Computed values

| formula | symmetry | system | experimental value | method | remark | result |
|---|---|---|---|---|---|---|
| Sn2GePb | P-4m2 | - | - | vdW-DF2 | - | bulk modulus K 26 GPa |
| AlBiFe2O6 (aluminum bismuth iron oxide) | R3 | uniaxial [0001] strain of -1.5% | - | DFT (PBEsol) | - | directionally averaged hole effective mass (harmonic mean) 1.574 m₀; maximum atom-resolved spin moment 3.631 Bohr magnetons; energy difference ΔE with respect to the unstrained lattice 1.237 meV atom⁻¹; uniaxial stress (tension positive) -2.399 GPa |
| As4Se3S3 | - | sheet | - | r2SCAN meta-GGA | doubtful | electron affinity χ 3.62 eV |
| NaBiS2 (sodium bismuth sulfide) | R-3m | +1.6% isotropic strain within the (0001) plane | - | DFT-LDA | - | effective mass of electrons 0.22 m₀ |
| simple cubic Sb | - | - | - | AM05 | - | mean Fermi velocity ⟨vF⟩ 16.21 10⁵ m/s |
| Pb2NbTiO6 (lead niobium titanium oxide) | P4/mmm | - | - | HSE03 | - | computed band gap Eg 0.00 eV |
| AlGa2PAs2 | I-4m2 | -3.6% isotropic strain within the (100) plane | - | GFN1-xTB (tight binding) | - | energy difference ΔE with respect to the unstrained lattice 23.40 meV atom⁻¹; mean in-plane stress σ∥ (positive = tensile) -4.663 GPa |
| ordered NiGe0.25Si0.75 | R3 | -1.2% isotropic strain within the (0001) plane | - | DFT (PBE) | - | computed band gap Eg 0.00 eV |
| TiSi (titanium silicide) | Cmmm | uniaxial [001] strain of -1% | unstrained TiSi (Pnma): density 4.32 g/cm³ (X-ray) | DFT (PBEsol) | - | unit cell dimension a 3.622 Å; lattice constant b 4.150 Å; c-axis lattice parameter 3.751 Å; crystallographic density Dx 4.475 g/cm3; avg. NN distance rNN 2.607 Å; distance from titanium to the closest atom in its first coordination shell 2.607 Å |
| Sr2ZrSnS6 (strontium zirconium tin sulfide) | P-3m1 | - | - | SevenNet-0 (machine-learned potential) | - | lowest zone-centre optic mode frequency (negative when imaginary) -122.2 cm^-1 |
| ordered Al0.5In0.5N | P3m1 | - | - | DFT (PBE) | without LO-TO splitting | maximum zone-center phonon frequency (no LO-TO splitting) 689 cm^-1 |
| Sc6GaN7 (scandium gallium nitride) | R-3m | - | - | DFT (PBE) | - | average volume per atom 11.2 Å³/atom |